MnBi<sub>2</sub>Te<sub>4</sub>, ultrathin sheet, in-plane strain: +3%, biaxial
functional: RPBE
electron affinity: 4.34 eV

trigonal Al<sub>4</sub>TiC<sub>4</sub> (space group P-3m1), same cell size and shape as Al<sub>4</sub>ZrC<sub>4</sub>
functional: GGA-PBE
mean distance to the nearest neighbour: 2.055 Å
mean distance from the Ti site to its 6 nearest neighbours: 2.311 Å

rhombohedral Sn<sub>2</sub>SeO<sub>3</sub> (space group R-3m)
functional: r²SCAN+rVV10
remark: doubtful: it includes the strain energy of another functional's geometry
formation energy: -1.38 eV per atom

monoclinic Pt<sub>2</sub>S<sub>2</sub>SeTe (space group C2/m)
functional: DFT-LDA
calculated band gap: 0.00 eV